Ac4SiGeI4 [P2/m], -1.2% biaxial strain in the (001) plane
functional: rev-vdW-DF2
longest distance from Ac to its first shell of neighbours: 3.406 Å
strain normal to the (001) plane: 0.996 %